DFT results

Compound & Case & Functional & Remark & Result \\
\hline
SiHCl$_{3}$ on the Si-terminated (112) surface of tetragonal MoSi$_{2}$ bearing 2.4 (CH$_{3}$)$_{3}$CN species per nm² & supercell area of 1.65 nm² & RPBE//rev-vdW-DF2 & the same calculation in rev-vdW-DF2 missed its lab check on clean surfaces & adsorption energy (negative if bound) 0.19 eV \\
clean InP(110) with adsorbed AsH$_{3}$ & molecular adsorption, coverage 0.68 nm⁻² & RPBE-D3//r2SCAN+rVV10 & the same calculation in r2SCAN+rVV10 missed its lab check & adsorption energy (negative if bound) -0.49 eV \\
Rh(MeCp)(chd) adsorbed on Rh(111) precovered with 5.7 NH per nm² & 1.57 nm² cell, chd: 1,3-cyclohexadiene & RPBE//rev-vdW-DF2 & the same calculation in rev-vdW-DF2 missed its lab check on clean surfaces & adsorption energy (negative if bound) 0.28 eV \\
Al(C2H5)3 adsorbed on clean Al(111) & molecular adsorption, coverage 0.91 nm⁻² & rev-vdW-DF2 & the same calculation in r2SCAN+rVV10 missed its lab check; counts from the monomer, though the vapour can be largely dimers & adsorption energy (negative if bound) -0.88 eV \\
AlCl3 adsorbed on Al/Ni-terminated NiAl(110) precovered with 3.2 CH2CHCH2 per nm² & 0.94 nm² cell & r2SCAN+rVV10//rev-vdW-DF2 & the same calculation in rev-vdW-DF2 missed its lab check on clean surfaces & adsorption energy (negative if bound) -2.18 eV; change in adsorption energy from the clean surface (positive if weaker) -0.36 eV \\
Mo(PhEt)2 adsorbed on Mo(321) precovered with 9.0 NH per nm² & 1.67 nm² cell, PhEt: ethylbenzene & RPBE//rev-vdW-DF2 & the same calculation in rev-vdW-DF2 missed its lab check on clean surfaces; the search may have missed a lower arrangement of the layer & adsorption energy (negative if bound) 0.38 eV \\
NO adsorbate on the clean (100) surface of copper & molecular adsorption, coverage 0.99 nm⁻² & RPBE & the same calculation in r2SCAN+rVV10 missed its lab check & adsorption energy (negative if bound) -0.82 eV \\
Pt(MeCp)Me3 adsorbed on aminated monoclinic HfO2(001), with 3.8 bridging NH2 and 3.8 bridging OH per nm² & molecular adsorption, coverage 0.95 nm⁻² & RPBE-D3//r2SCAN+rVV10 & not checked against measurements; the surface is metastable, as it has a lower form & adsorption energy (negative if bound) -0.79 eV \\
Co(CH$_{2}$CHCH$_{2}$)(CO)$_{3}$ on Co/Si-terminated CoSi(100) with 6.4 preadsorbed Cl atoms/nm² & supercell area of 1.56 nm² & RPBE//rev-vdW-DF2 & the same calculation in rev-vdW-DF2 missed its lab check on clean surfaces; the surface itself rearranges; the layer rearranges into a higher form than its reference, and a lower one may exist & adsorption energy (negative if bound) 2.39 eV \\
NH$_{2}$ adsorbed on hydroxylated rutile SnO$_{2}$(110), with 4.7 terminal OH and 4.7 bridging OH per nm² & molecular adsorption, coverage 0.78 nm⁻² & r2SCAN+rVV10 & not checked against measurements; depends on the slab's thickness; at best metastable, as a reacted form is lower in r2SCAN+rVV10 & adsorption energy (negative if bound) -0.46 eV \\
Ta(NtBu)(NEt2)3 adsorbed on Si(100)-(2×1), with one NH2 and one H on each dimer, and every NH2 on the same side of the row & coverage 0.42 per nm², intact & rev-vdW-DF2//r2SCAN+rVV10 & not checked against measurements & adsorption energy (negative if bound) -0.79 eV \\
SiH3(NiPr2) adsorbed on α-cristobalite SiO2(101) with 4.9 F per nm² & coverage 0.61 per nm², intact & r2SCAN+rVV10 & not checked against measurements & adsorption energy (negative if bound) -0.48 eV \\